Simulation summary

Within DFT-r2SCAN, cobalt nickel tin sulfide (CoNi₈Sn₂S₂) (space group I4̄m2) (remark: the magnetic order is undecided) is found to have a largest atom-resolved magnetic moment of 1.66 Bohr magnetons, a saturation magnetic polarisation J_s of 0.00 T, a magnitude of the spin polarization at the Fermi level of 0.00 % and a magnetic energy difference ΔE = E_other − E_FM (lowest-energy other order) of -1 meV per magnetic atom.